formula  space group  system  theory  result
VCo3Pd2  C2/m  double counting: fixed, bands: pbesol, kelvin: 600  PBEsol+DMFT at 600 K with a fixed double counting, paramagnetic  DMFT mass enhancement 2.15; DMFT electronic specific heat coefficient per formula unit 61.5 mJ/(mol K²); largest PM-state long-lived site magnetic moment along one axis calculated with DMFT 0.93 μB; maximum root-mean-square z component of the instantaneous local moment in DMFT 2.03 μB
Hf3Mn3C  Fd-3m  double counting: fixed, bands: pbesol, kelvin: 600  PBEsol+DMFT at 600 K with a fixed double counting, paramagnetic  energy gap from paramagnetic DMFT 0.0 eV; largest PM-state long-lived site magnetic moment along one axis calculated with DMFT 2.26 μB; maximum root-mean-square z component of the instantaneous local moment in DMFT 2.93 μB
LiSr2FeN2  P4_2/mnm  -  DFT (r2SCAN)  net magnetic moment μ 0.00 Bohr magnetons per atom
YPON2  Pnma  -  DFT (r2SCAN)  formation energy from the elements -1.28 eV per atom